Calculated properties

the gas-phase ligand exchange RhH2F4 + BH3 → RhH3F3 + BH2F by ωB97X-D3(BJ) (remark: a species has a lower, rearranged form; a species is a high-lying quartet, not what would really form) => r(Rh–F) of the reacting bond in the first reactant 1.81 angstrom, Rh-F Mayer BO (reacting bond, reactant 1) 0.91, Hirshfeld atomic charge on rhodium in reactant 1 0.77 e
association complex formed by RhF₆ and TiCl₄ in the gas phase before they exchange ligands to yield RhClF₅ and TiCl₃F, quartet PES by ωB97X-D3(BJ) => Rh–F separation for the bond that undergoes scission in the reaction 2.01 angstrom, Mayer bond index of the Rh-F bond that the reaction cleaves 0.40, Ti–Cl separation for the bond that undergoes scission in the reaction 2.43 angstrom, Mayer bond index of the Ti-Cl bond that the reaction cleaves 0.63, d(Rh–Cl) for the bond formed by the reaction 3.93 angstrom, MBO(Rh–Cl) for the bond formed during the reaction 0.00